{"compound": "rhombohedral AlLa2O6Sc", "space_group": "R-3, no. 148", "method": "r2SCAN", "remark": "doubtful: it includes the strain energy of another functional's geometry", "formation energy [eV/atom]": -3.76}
{"compound": "3R-S2W", "space_group": "R3m, no. 160", "system": "two-dimensional (2D) nanosheet, 1L", "method": "LDA", "remark": "doubtful: it includes the strain energy of another functional's geometry", "formation energy [eV/atom]": -0.99}
{"compound": "orthorhombic Al2AsP", "space_group": "Pmc2_1, no. 26", "method": "vdW-DF", "formation energy [eV/atom]": -0.70}
{"compound": "zincblende AlP", "method": "PBE", "formation energy [eV/atom]": -0.64, "experiment": "formation enthalpy = -164.5 kJ/mol, or -0.8525 eV/atom (298 K, relative to white phosphorus)"}
{"compound": "Ti5C2N3", "space_group": "C2/m", "method": "PET-MAD-S 1.6 (machine-learned potential)", "formation energy [eV/atom]": -1.66}
{"compound": "tetragonal AsIn2P", "space_group": "I-42d, no. 122", "method": "PBE", "formation energy [eV/atom]": -0.24}
{"compound": "In7As6Sb", "space_group": "I-4m2", "method": "r2SCAN", "formation energy [eV/atom]": -0.36}
{"compound": "LaYO3", "space_group": "P3m1", "method": "PBE", "remark": "doubtful: it includes the strain energy of another functional's geometry", "formation energy [eV/atom]": -3.46}
{"compound": "C40 NbSi2", "space_group": "P6422", "method": "PET-OMat-S (machine-learned potential)", "formation energy [eV/atom]": -0.54, "experiment": "formation enthalpy = -138.1 kJ/mol (hexagonal, 298 K)"}
{"compound": "orthorhombic AsBa8Bi2P", "space_group": "Amm2, no. 38", "method": "MACE-MPA-0 (machine-learned potential)", "formation energy [eV/atom]": -0.75}
{"compound": "orthorhombic AlAs2GaIn2P2", "space_group": "Fmm2, no. 42", "method": "PET-MAD-S 1.6+D3(BJ) (machine-learned potential)", "formation energy [eV/atom]": -0.44}
{"compound": "Al6Ga2Te2Se3S3", "space_group": "P3m1", "method": "PET-OMat-S+D3(BJ) (machine-learned potential)", "formation energy [eV/atom]": -0.58}
{"compound": "monoclinic Al2O8Sc2Si", "space_group": "Cm, no. 8", "method": "PBE", "formation energy [eV/atom]": -3.00}
{"compound": "monoclinic AlInS3", "space_group": "Cc, no. 9", "method": "PET-OMAD-S (machine-learned potential)", "formation energy [eV/atom]": -0.79}
{"compound": "orthorhombic O8Si3Zr", "space_group": "Cmmm, no. 65", "method": "rSCAN", "remark": "doubtful: it includes the strain energy of another functional's geometry", "formation energy [eV/atom]": -2.95}
{"compound": "CdI2-type Te2V", "method": "LDA", "remark": "doubtful: it includes the strain energy of another functional's geometry", "formation energy [eV/atom]": -0.30}
{"compound": "cubic BaCl2", "space_group": "Fm-3m, no. 225", "method": "PBE", "formation energy [eV/atom]": -2.63, "experiment": "BaCl2 (α, Pnma): formation enthalpy = -858.6 kJ/mol (298.15 K, solution calorimetry)"}
{"compound": "monoclinic GeO8Si2Sn", "space_group": "P2/m, no. 10", "method": "PBEsol", "formation energy [eV/atom]": -2.17}
{"compound": "orthorhombic CN2Zr3", "space_group": "Immm, no. 71", "method": "SevenNet-0 (machine-learned potential)", "formation energy [eV/atom]": -1.47}
{"compound": "orthorhombic MgO6TaV", "space_group": "Amm2, no. 38", "method": "PBEsol", "formation energy [eV/atom]": -2.59}
{"compound": "cubic LaO6PPb2", "space_group": "Fm-3m, no. 225", "method": "revPBE", "formation energy [eV/atom]": -1.70}
{"compound": "trigonal C4Ge4Si7Sn", "space_group": "P3m1, no. 156", "method": "r2SCAN", "remark": "doubtful: it includes the strain energy of another functional's geometry", "formation energy [eV/atom]": 0.36}
{"compound": "chalcopyrite AsGa2P", "space_group": "I-42d, no. 122", "method": "PBEsol", "formation energy [eV/atom]": -0.36}
{"compound": "SnSiO4", "space_group": "I41md", "method": "PBE", "formation energy [eV/atom]": -2.02}